Calculated properties

güggenite (Cu$_2$MgO$_3$), Ag dopant on a Cu site, 1 in 16 by r²SCAN+rVV10 → density of states within about 0.4 eV of the Fermi level 0.333 states/eV per atom
Hf2ZrNbS8 (space group P-3m1), P substituting for S (site 1 of 4), 1 in 24 by HSE06+D3(BJ) → density of states within about 0.4 eV of the Fermi level 0.196 states/eV per atom
intermetallic Rh$_7$Co (space group Fm$\bar{3}$m, no. 225), Ir dopant on a Rh site (next to 12 Rh), 1 in 28 by hybrid DFT (HSE06) (remark: not the ground state) → density of states within about 0.4 eV of the Fermi level 0.714 states/eV per atom, spin polarisation near the Fermi level -2.37 %, net spin moment of the cell 13.79 μB, largest spin moment on one atom 2.537 μB
ScTi3Co8 (space group R3m) by DFT (PBEsol) → density of states within about 0.4 eV of the Fermi level 1.332 states/eV per atom
Co$_2$GeNSr (space group Cmcm, no. 63), neutral Co vacancy defect, 30-atom cell by DFT (PBEsol) → density of states within about 0.4 eV of the Fermi level 0.599 states/eV per atom, spin polarisation near the Fermi level 1.87 %, net spin moment of the cell 1.018 μB, largest spin moment on one atom 0.676 μB
intermetallic Ni$_2$In$_3$ (space group P$\bar{3}$m1, no. 164) by mBEEF → density of states within about 0.4 eV of the Fermi level 0.328 states/eV per atom
LaRh2NiB (space group P2/m), Fe substituting for Ni, 1 in 6 by DFT (r2SCAN) → density of states within about 0.4 eV of the Fermi level 0.215 states/eV per atom, spin polarisation near the Fermi level -30.07 %, net spin moment of the cell 1.422 μB, largest spin moment on one atom 2.038 μB
TiMoSi2C4 (space group P3m1), neutral Si vacancy (site 2 of 2), 32-atom cell by vdW-DF3-opt1 → density of states within about 0.4 eV of the Fermi level 0.261 states/eV per atom
intermetallic Ir$_3$PtAl$_4$ (space group P4/mmm, no. 123), neutral Pt vacancy defect, 32-atom cell by BEEF-vdW → density of states within about 0.4 eV of the Fermi level 0.233 states/eV per atom
intermetallic Pd$_4$Au$_2$Ag (space group P1, no. 1), neutral Pd vacancy defect (site 8 of 8), 28-atom cell by DFT (PBEsol) → density of states within about 0.4 eV of the Fermi level 1.024 states/eV per atom
beta-nickel monoaluminide by LAK → density of states within about 0.4 eV of the Fermi level 0.459 states/eV per atom
ordered HfNiSi$_{1.25}$Ge$_{0.75}$ (space group Cm, no. 8) by hybrid DFT (HSE06) → density of states within about 0.4 eV of the Fermi level 0.209 states/eV per atom, energy of mixing from HfNiSi2 and HfNiGe2 in the Cmcm structure 14.73 meV/atom
C15 Co$_2$Sc by AM05 → density of states within about 0.4 eV of the Fermi level 1.202 states/eV per atom, spin polarisation near the Fermi level -48.28 %, largest spin moment on one atom 1.202 μB
AlB2-type yttrium diboride by DFT (r2SCAN) → density of states within about 0.4 eV of the Fermi level 0.296 states/eV per atom
lanthanum ruthenium rhodium germanide La$_2$RuRhGe$_4$ (space group Pm, no. 6) by DFT (r2SCAN) → density of states within about 0.4 eV of the Fermi level 0.379 states/eV per atom
cesium iridium bromide Cs$_2$IrBr$_5$ (space group P4/mmm, no. 123) by DFT (PBEsol) → density of states within about 0.4 eV of the Fermi level 0.737 states/eV per atom, spin polarisation near the Fermi level -21.07 %, largest spin moment on one atom 0.397 μB